Q: What does r2SCAN on r2SCAN+rVV10 geometries give for a surface O atom (bonded to H and Si, and to Hf of the adsorbate; level with the adsorbate-free surface's top heavy atom) beside the adsorbed product of the step O-Hf(NEtMe)3* + H → O-Hf(NEtMe)2(NMeCHMe)* + H2 (earlier: Hf(NEtMe)4 binds at O-H and loses NEtMe as HNEtMe) on α-cristobalite SiO2(101) with 4.9 single silanols per nm² (coverage 0.61 per nm²) (remark: the product may have lower forms; less sure, as electrons probably drifted into a level that the hole pulls down)?
A: The q_Bader(O) with the core hole (hole charge included) is -0.92 e.

Task: estimate the LAK on r2SCAN geometries result for an O atom (bonded to 1 In, 1 Ga and 2 Zn; to 1 In, 1 Ga and 1 Zn without the defect; 3.95 Å from the defect) at an O vacancy (charge +2; the missing O was bonded to 1 In and 3 Zn; nearest metals Zn at 2.1 Å, In at 2.2 Å, Zn at 2.7 Å, Zn at 2.8 Å and Ga at 3.3 Å) in amorphous InGaZnO4 of low density (5.53 g/cm³) (remark: such values missed their lab check; a learned potential made the glass).
Answer: oxygen-17 quadrupolar coupling C_Q -2.48 MHz

Q: What does DD-RSH-CAM give for a substitutional tungsten dopant in Si (silicon) (remark: spin-orbit coupling matters here, and is left out; less sure for a partly filled d or f shell; a charge may not be stable)?
A: The (0/-) CTL above the VBM is 1.07 eV and the (0/-) CTL below the CBM is 0.02 eV.

Q: What does RPBE//rev-vdW-DF2 give for the surface reaction C5H4(C2H5)* + O* → cyclo[C(CHCH3)CHCHCHCH]* + OH* on the (0001) facet of Ru (remark: not checked against measurements)?
A: The surface reaction energy ΔE, each adsorbate in its own cell is 0.19 eV.